First-principles data

r2SCAN shifted to the HSE06 gap run on NaCa2LaO4 (P2/m) finished: refractive index at long wavelengths = 1.86, electronic permittivity = 3.46, refractive index at 589 nm = 1.89, birefringence at long wavelengths = 0.059, birefringence at 589 nm = 0.063, Abbe number = 37
r2SCAN+rVV10 shifted to the HSE06 gap run on Mg2Cd2O3(OH)2 (P-3m1) finished: refractive index at long wavelengths = 1.90, electronic permittivity = 3.60, refractive index at 589 nm = 1.95, birefringence at long wavelengths = 0.027, birefringence at 589 nm = 0.016, Abbe number = 20